cubic LaSn₂TaO₆ in Fm-3m was studied in SCAN, where its mean electron mass equals 0.28 electron masses.